Simulation summary

Crystal & Space group & Method & Result \\
\hline
Pb5Bi2O8 & P1 & r²SCAN+rVV10 & crystal density 8.77 g/cc; cohesive energy 4.12 eV/atom \\
NiScF6 & R-3 & r²SCAN+U & crystal density 3.48 g/cc; decomposition energy ΔEd (compound minus competing phases) 31 meV/atom \\